Ca$_2$Cu$_3$ZnGe$_4$ [P$\bar{4}$m2, No. 115] | r2SCAN | L* (CIELAB colour): 72 | CIELAB a*: 10 | yellowness (b*): 4 | chroma (C*$_{ab}$): 11
EuIr4In2Ge4 [I-42m] | r2SCAN shifted to the HSE06 gap | index of refraction at 589 nm for light polarized perpendicular to the c-axis: 4.35 | c-axis refractive index at 589 nm: 3.98